Simulation summary

| compound | system | functional | remark | result |
|---|---|---|---|---|
| an adlayer of atomic O on Si-terminated tetragonal WSi2(112) | 1.24 nm² cell | rev-vdW-DF2 | the surface itself rearranges; may be far too high, as forms that rebuild the surface were set aside | surface work function at 12.1 adsorbates/nm² 5.66 eV; average Bader charge per adsorbate at a coverage of 12.1 nm⁻² -1.60 e; surface work function at 12.9 adsorbates/nm² 5.90 eV; average Bader charge per adsorbate at a coverage of 12.9 nm⁻² -1.59 e; surface work function at 14.5 adsorbates/nm² 6.02 eV; average Bader charge per adsorbate at a coverage of 14.5 nm⁻² -1.57 e |
| solid Zn(C12H27N2Si)(Et) (C12H27N2Si has SMILES CC(C)(C)[N-][Si](C)(C)CN1CCCCC1) | molecular solid, P-1, 2 f.u. per primitive cell | rev-vdW-DF2 | - | average length of the Zn–N bonds 2.064 Å; average length of the Zn–C bonds 1.970 Å; shortest intermolecular H···H distance 2.20 Å; intermolecular d<sub>min</sub>(C···H) 2.90 Å; shortest intermolecular C···C distance 3.69 Å; intermolecular d<sub>min</sub>(Zn···C) 3.67 Å |